Computed values

Formula	Case	Functional	Remark	z − z(top heavy atom of the adsorbate-free surface) [Å]
Pt(111) (clean surface)	C atom (bonded to 3 F and C; C-F 1.33 to 1.35 Å, C-C 1.53 Å) of intact adsorbed hexafluoroacetylacetone (enol), surface coverage 0.94 nm⁻²	r2SCAN+rVV10	-	3.1
HfO2(001) (monoclinic, aminated, 3.8 bridging NH2 + 3.8 bridging OH per nm²)	C atom (in C4F5; bonded to 2 F and C; C-F 1.32 Å, C-C 1.33 Å) of reacted hexafluorobutadiene (split into C4F5 (on O) and F (on Hf)), surface coverage 0.95 nm⁻²	r2SCAN+rVV10	the surface is metastable, as it has a lower form; other products may be lower	2.8